Computed values

| Compound | Space group | Case | Theory | Remark | Result |
|---|---|---|---|---|---|
| HfTi2NbSi4 | Pmmm | - | DFT (LDA) | - | density of electronic states g(E) within roughly 0.2 eV on either side of the Fermi level 0.580 states/eV per atom |
| Ta3WN4 | Imm2 | +1% (010) biaxial strain | DFT-r2SCAN | - | density of electronic states g(E) within roughly 0.2 eV on either side of the Fermi level 0.272 states/eV per atom; elastic strain energy 5.031 meV atom⁻¹; average in-plane stress (σxx + σyy)/2 (tensile > 0) 7.538 GPa |
| Ta3W2C5 | C2/m | - | DFT-PBE | - | density of electronic states g(E) within roughly 0.2 eV on either side of the Fermi level 0.375 states/eV per atom |
| Au4Pb2P3Sb | Cm | - | DFT-PBEsol | - | density of electronic states g(E) within roughly 0.2 eV on either side of the Fermi level 0.349 states/eV per atom |
| NiAs-type ScTe | P63/mmc | +2% biaxial strain in the (0001) plane | DFT-PBEsol | - | density of electronic states g(E) within roughly 0.2 eV on either side of the Fermi level 0.754 states/eV per atom; elastic strain energy 3.623 meV atom⁻¹; average in-plane stress (σxx + σyy)/2 (tensile > 0) 1.117 GPa |
| WTiCSi | R3m | - | DFT-PBE | - | density of electronic states g(E) within roughly 0.2 eV on either side of the Fermi level 0.744 states/eV per atom; ⟨vF⟩ 3.817 10⁵ m/s |
| TiTaVSi6 | P2 | -1% (001) biaxial strain | SCAN | - | density of electronic states g(E) within roughly 0.2 eV on either side of the Fermi level 0.264 states/eV per atom; elastic strain energy 4.267 meV atom⁻¹; average in-plane stress (σxx + σyy)/2 (tensile > 0) -4.732 GPa |
| WMoN2 | P63/mmc | ε_[1-100] = +1%, uniaxial | DFT-PBEsol | - | density of electronic states g(E) within roughly 0.2 eV on either side of the Fermi level 0.357 states/eV per atom; σ_uniaxial (tensile > 0) 5.073 GPa |
| FeCo2Pd | P4mm | +3.6% biaxial strain parallel to (110), zero out-of-plane strain | PW91 | - | density of electronic states g(E) within roughly 0.2 eV on either side of the Fermi level 0.928 states/eV per atom; ⟨vF⟩ 3.186 10⁵ m/s; spin polarisation near the Fermi level -64.95 %; maximum local spin moment 2.926 μB |
| Li2NiIn | F-43m | -1.2% (111) biaxial strain | DFT-r2SCAN | - | density of electronic states g(E) within roughly 0.2 eV on either side of the Fermi level 0.433 states/eV per atom; ⟨vF⟩ 7.256 10⁵ m/s |
| Pt2GeSi | Pmc21 | +2% (001) biaxial strain | PW91 | - | density of electronic states g(E) within roughly 0.2 eV on either side of the Fermi level 0.261 states/eV per atom |
| Ga4N3As | Pmm2 | - | DFT-PBEsol | doubtful: the k-mesh, or the interpolation on it, may be too coarse | density of electronic states g(E) within roughly 0.2 eV on either side of the Fermi level 0.088 states/eV per atom |